Calculated properties

We ran r²SCAN+U on orthorhombic Sr₄TaVO₈ in Cmmm, No. 65 and found that its net magnetic moment is 0.0 μB per atom.
When trigonal BiB₂O₄F in P3₂, No. 145 is calculated with r2SCAN meta-GGA (remark: without LO-TO splitting), the highest zone-center phonon frequency is 1144 cm⁻¹.
We ran r2SCAN meta-GGA on rhombohedral SrZr(BO₃)₂ in R3̄, No. 148 and found that its theoretical least direct gap is 5.27 eV.
When monoclinic LaWBO₆ in P2₁, No. 4 is calculated with r2SCAN meta-GGA, the largest shear thickness coupling k2 is 8.6 %, the largest clamped film e31f is 0.97 C/m² and the largest harvesting figure is 7.1 GPa.